Computed values

Formula  Space group  Case  Theory  Formation enthalpy [eV atom⁻¹]  experiment
K3LiCuSiAs3  P-6  -  r2SCAN+rVV10  -0.52  -
Ta₅Sn₂Ge  I4/mcm, No. 140  -  r2SCAN  -0.13  -
MgBeNH  R3̄m, No. 166  -  rev-vdW-DF2  -0.81  -
Pb₄MgS₅  R3̄m, No. 166  -  r2SCAN+rVV10  -0.83  -
Tm₂GaAs₂  P4/nmm, No. 129  without spin polarization  r2SCAN  -1.34  -
IrZnTl₂  P4₂/mnm, No. 136  -  r2SCAN  0.05  -
Sr4Ga8Ge15  I-42m  -  r2SCAN+rVV10  -0.34  -
ThScRu4  F-43m  -  r2SCAN  -0.29  -
MgCo2B2  I4/mmm  -  r2SCAN  -0.23  -
Mg₁₅Ti₂O₁₄NF₄  P2/m, No. 10  -  r2SCAN  -3.02  -
Ca₄(O₂)F₆  P6₃/mmc, No. 194  -  r2SCAN+rVV10  -3.73  -
TiP2O7  Pa-3  -  r2SCAN  -2.67  -
Ba₃LaPd₃Si₂₀  Pm3̄n, No. 223  -  r2SCAN  -0.37  -
CsSn2Cl6  Fm-3m  -  r2SCAN+rVV10  -1.44  -
K₂In₂BiAs  P4mm, No. 99  -  r2SCAN+rVV10  -0.37  -
Na₃PO₄ (sodium orthophosphate)  I4̄2m, No. 121  -  r2SCAN  -2.33  Na3PO4 (tetragonal, P-421c): formation enthalpy -1917 kJ/mol, or -2.484 eV/atom (298 K)